We ran r2SCAN meta-GGA on the (110) surface of Mg2PdAu8 [C2/m] (3.9 Å film) (remark: doubtful: the cells may differ in a second way, such as a distortion that only some of them made, so their differences needn't come from the stated change) and found that its γ$_{surf}$ is 1.1 J/m2.
When Ir4Rh2Co2Al7Ga [R-3m] (far pair) is calculated with GGA-PBEsol (remark: doubtful: the cell, or its vacuum, may be too small for this result), the pair binding energy (negative = bound) is 0.007 eV.
We ran GGA-PBEsol on the (110) facet of TiNb$_{2}$Mo [Fm-3m, no. 225] (4.5 Å thick layer) and found that its DOS within ~0.2 eV of E$_{F}$ is 1.409 states/eV per atom.
When a S dopant on an O site ($\mathrm{S_{O}}$) in Ca$_{2}$LaBiO$_{6}$ [R-3, no. 148] (x_S = 16.7%) is calculated with GGA-PBEsol, the computed gap between the highest occupied and lowest unoccupied levels is 1.281 eV.